| Formula | Space group | System | Functional | Remark | Result |
|---|---|---|---|---|---|
| rhombohedral Cd₄ZnS₄Te (112̄0) surface | R3m | 4.1 Å film | HISS+SOC | - | computed VBM–CBM gap 3.44 eV |
| Ta2Nb2Ru | I4/mmm | (110) surface, 9.0 Å film | vdW-DF3-opt1 | - | workfunction 4.65 eV |
| orthorhombic Hf₆Co₄Cu₅Au | Amm2 | - | r2SCAN+rVV10 | doubtful: it includes the strain energy of another functional's geometry | alloy formation enthalpy from the P6̄2m parent compounds Hf₃Co₂Au₃ and Hf₃Co₂Cu₃ -3.526 meV per atom |
| HfAuCuIn | - | (110)-oriented film, about 9 Å thick, with Ag for the outermost Cu | DFT (LDA) | - | workfunction 4.69 eV |
| rhombohedral InBiSe₂ (112̄0) surface | R3m | 4.2 Å film | DFT-PBEsol | - | E_vac − E_VBM 4.79 eV |
| BaBi2O6 | P-31m | - | SevenNet-l3i5 (machine-learned potential) | - | cell volume per atom 18.2 Å^3/atom |
| Ti3WMo2B4 | Amm2 | neutral Mo vacancy, 30-atom cell, from the pure elements | DFT-PBEsol | - | formation energy 4.83 eV |
| monoclinic Mg₂Cd₄SSe₅ | Pm | - | r2SCAN0 | - | computed largest eigenvalue gap in the neighborhood of the Fermi level 3.063 eV; computed occupied-unoccupied gap 3.063 eV |
| D022 NbAl₃ | - | - | TM | - | density of electronic states g(E) within roughly 0.2 eV on either side of the Fermi level 0.156 states/eV per atom; avg. Fermi velocity vF 2.916 10⁵ m/s |
| tetragonal Zr₄CoPd (101) surface | P4/mcc | 6.2 Å film | SG4 | doubtful: it includes the strain energy of another functional's geometry | surface energy per unit area 1.96 J m-2 |
| tetragonal CsKCa₂Sb₂ | P4mm | - | PET-OMat-S (machine-learned potential) | - | cell volume per atom 42.0 Å^3/atom |
| tetragonal Pd₂Ni (100) surface | I4/mmm | 6.8 Å film | DFT-HSE06 | - | computed VBM–CBM gap 0.00 eV |